Simulation summary

transition-state theory on HSE06-D3(BJ)//r2SCAN+rVV10 gives the reaction O-[C3H7Cl2Si]* + HfCl4 → O-HfCl3* + [C3H7Cl2Si]Cl* at a full inhibitor layer of trichloro(propyl)silane (bound by Si(nPr)Cl3 + H* → SiC3H7Cl2* + HCl; 2.5 per nm²), less one molecule per cell, on a-HfO2 slab with 6.7 surface OH per nm² (A = 1.19 nm², P = 10 Pa) (remark: not checked against measurements; an unconfirmed saddle; one patch of a glass that a learned potential made; with estimated vibrations) a log10[k(250 °C)/s⁻¹] for the adsorbed precursor state reacting of -2.3.